compound	case	method	remark	result
4H-carborundum	Bᵢ, 4H polytype, charge 0, spin 1/2, about Cs symmetry, nucleus: C with 4 Si at 1.88 to 1.91 Å, 2.99 Å from the atom with the most spin	PBEsol on HSE06 geometries	this charge is never the stable one	isotropic HFCC for ¹³C 13.2 MHz; ¹³C anisotropic hyperfine parameter b (A∥ = a + 2b) 0.74 MHz; Voronoi atomic spin population ρ 0.009 electrons
cubic diamond (carbon)	Cl_C, charge -2, spin 1/2, about Cs symmetry, nucleus: C with 3 C at 1.48 to 1.49 Å and 1 Cl at 2.06 Å, with the most spin	r²SCAN on HSE06 geometries	in a test radical the isotropic part was over 25% off the all-electron value	isotropic HFCC for ¹³C 212 MHz; ¹³C anisotropic hyperfine parameter b (A∥ = a + 2b) 63.4 MHz